Simulation summary

When ordered Rb0.5Na0.5F in R-3m is calculated with the Bethe-Salpeter equation (on r2SCAN's bands), the binding energy of the lowest singlet exciton by the Bethe-Salpeter equation is 1.470 eV, the height of the first bright exciton above the lowest singlet is 0.000 meV, the total oscillator strength of the first bright exciton is 2.66 per nm³, the best-polarised oscillator strength of the first bright exciton is 8.0 per nm³ and the height of the lowest singlet exciton above the lowest triplet is 175.5 meV.
When LaHgBi2 intermetallic in P4/nmm is calculated with DFT-r2SCAN, the computed band gap is 0.00 eV.